First-principles data

[r2SCAN+rVV10] La3NTe (Pnma) (remark: the magnetic order is undecided): max. atomic moment = 0.09 μ_B, μ0M = 0.06 T, absolute DOS spin polarization at EF = 1 %